DFT results

## Y₄NiCr₃O₁₂ [#2]
r2SCAN+U results
electron density of states mass: 4.0 m_e
effective density of conduction states at 300 K: 2e+20 per cm³
distance to the next conduction band of its spin: 2.56 eV
distance to the conduction bottom of the other spin: 1.57 eV
hole mass: 4.4 m_e
hole density of states mass: 5.0 m_e

## Th₂S₅ [#60]
DFT (r2SCAN) results
electron density of states mass: 3.5 m_e
effective density of conduction states at 300 K: 1.6e+20 per cm³
distance to the next conduction band: 0.00 eV
hole mass: 0.47 m_e
hole density of states mass: 4.5 m_e
effective density of valence states at 300 K: 2.4e+20 per cm³

## NaSrHfSbO₆ [#216]
DFT (r2SCAN) results
electron density of states mass: 0.39 m_e
effective density of conduction states at 300 K: 6.1e+18 per cm³
distance to the next conduction band: 1.19 eV
hole mass: 2.0 m_e
hole density of states mass: 7.6 m_e
effective density of valence states at 300 K: 5.3e+20 per cm³

## MgSnSe₂ [#166]
DFT (r2SCAN) results
electron density of states mass: 1.2 m_e
effective density of conduction states at 300 K: 3.1e+19 per cm³
distance to the next conduction band: 1.33 eV
hole mass: 0.30 m_e
hole density of states mass: 0.35 m_e
effective density of valence states at 300 K: 5.3e+18 per cm³

## Ba₃SnS₄ [#25]
r2SCAN+rVV10 results
electron density of states mass: 1.4 m_e
effective density of conduction states at 300 K: 3.9e+19 per cm³
distance to the next conduction band: 1.80 eV
hole mass: 0.61 m_e
hole density of states mass: 0.74 m_e
effective density of valence states at 300 K: 1.6e+19 per cm³

## SnMoF₆ [#2]
r2SCAN+U results
electron density of states mass: 21 m_e
effective density of conduction states at 300 K: 2.4e+21 per cm³
distance to the next conduction band of its spin: 1.07 eV
hole mass: 3.0 m_e
hole density of states mass: 3.1 m_e
effective density of valence states at 300 K: 1.3e+20 per cm³

## SrZnF6 [P-1]
DFT (r2SCAN) results
electron density of states mass: 3.0 m_e
effective density of conduction states at 300 K: 1.3e+20 per cm³
distance to the next conduction band of its spin: 0.07 eV
hole mass: 3.0 m_e
hole density of states mass: 3.1 m_e
effective density of valence states at 300 K: 1.4e+20 per cm³

## Cs₃Eu₂I₂Br₅ [#139]
r2SCAN+rVV10 results
electron density of states mass: 0.65 m_e
effective density of conduction states at 300 K: 1.3e+19 per cm³
distance to the next conduction band of its spin: 0.07 eV
distance to the conduction bottom of the other spin: 0.19 eV
hole mass: 22 m_e
hole density of states mass: 13 m_e